Q: What does r²SCAN give for La4O4Se3 (Amm2)?
A: The shear modulus of elasticity is 32 GPa and the Young's modulus (Y) is 84 GPa.

Task: estimate the r2SCAN+U result for CoPa$_2$O$_6$ (C2/c, #15).
Answer: shear modulus of elasticity 47 GPa and Young's modulus (Y) 129 GPa

Q: What does r2SCAN+rVV10 give for PdHg4 (Im-3m) (no spin)?
A: The shear modulus of elasticity is 31 GPa and the Young's modulus (Y) is 80 GPa.

Q: What does r2SCAN+rVV10 give for BeAlReO$_6$ (P2$_1$, #4)?
A: The shear modulus of elasticity is 27 GPa and the Young's modulus (Y) is 66 GPa.

Q: What does PBE give for Gd$_2$NiZn$_3$ (Pmc2$_1$, #26)?
A: The shear modulus of elasticity is 23.6 GPa and the Young's modulus (Y) is 64 GPa.

Q: What does PBE give for Mg3Sn13 (Im-3m)?
A: The shear modulus of elasticity is 6 GPa and the Young's modulus (Y) is 17 GPa.

Task: estimate the r2SCAN+rVV10 result for CaPdF$_4$ (I4/mcm, #140) (no spin).
Answer: shear modulus of elasticity 35.5 GPa and Young's modulus (Y) 94.1 GPa

Task: estimate the r²SCAN result for Pd$_2$ZrGa (Fm-3m, #225).
Answer: shear modulus of elasticity 8 GPa and Young's modulus (Y) 22 GPa

Q: What does r²SCAN give for Au$_3$Zn (Pm-3m, #221)?
A: The shear modulus of elasticity is 17 GPa and the Young's modulus (Y) is 49 GPa.

Task: estimate the r²SCAN result for Th$_2$ZrS$_6$ (P-62m, #189).
Answer: shear modulus of elasticity 48 GPa and Young's modulus (Y) 128 GPa

Task: estimate the r2SCAN+rVV10 result for PaS3Tl (Pm-3m).
Answer: shear modulus of elasticity 30 GPa and Young's modulus (Y) 80 GPa

Q: What does r2SCAN+rVV10 give for SrV$_2$O$_6$ (Cmc2$_1$, #36) (no spin)?
A: The shear modulus of elasticity is 51.3 GPa and the Young's modulus (Y) is 130 GPa.

Task: estimate the r2SCAN+rVV10 result for CsBr$_2$F (P4/mmm, #123).
Answer: shear modulus of elasticity 7 GPa and Young's modulus (Y) 19 GPa

Q: What does r²SCAN give for CaPt (Pm-3m, #221)?
A: The shear modulus of elasticity is 22 GPa and the Young's modulus (Y) is 59 GPa.

Task: estimate the PBE result for B4ErMo (Cmmm).
Answer: shear modulus of elasticity 191 GPa and Young's modulus (Y) 444 GPa

Task: estimate the r²SCAN result for ilmenite (FeTiO$_3$).
Answer: shear modulus of elasticity 71 GPa and Young's modulus (Y) 190 GPa